formula, system, theory, remark, result
alpha-molybdenum(IV) telluride, substitutional Sb impurity at the Mo site (SbMo), DD-RSH-CAM, -, "nearest-neighbour distance dNN of Sb (neighbour: Te), charge +1 2.80 angstrom; Δr(Sb) from the lattice site, q = +1 0.82 angstrom; nearest-neighbour distance dNN of Sb (neighbour: Te), charge 0 2.79 angstrom; Δr(Sb) from the lattice site, q = 0 0.79 angstrom; nearest-neighbour distance dNN of Sb (neighbour: Te), charge -1 2.83 angstrom; Δr(Sb) from the lattice site, q = -1 0.50 angstrom"
Cu2O(100) with 5.6×10¹⁴ cm⁻² bridging OH (copper native oxide model), "reaction O-H* + CoCp(CO)2 → O-Co(CO)2* + CpH (CoCp(CO)2 = dicarbonyl(cyclopentadienyl)cobalt), 1.43 nm² periodic slab, gas held at 10 Pa", transition-state theory on optB88-vdW//r2SCAN+rVV10, r2SCAN+rVV10 missed its lab check on sticking probabilities; a structure isn't fully relaxed; its electronic state is in doubt; with estimated vibrations, "log₁₀ of the net reaction rate per surface site (s⁻¹) at 150 °C, side reactions ignored -9.2; log₁₀ of the net reaction rate per surface site (s⁻¹) at 250 °C, side reactions ignored -7.7; log₁₀ of the net reaction rate per surface site (s⁻¹) at 350 °C, side reactions ignored -6.6; log₁₀ of the net reaction rate per surface site (s⁻¹) at 450 °C, side reactions ignored -5.8"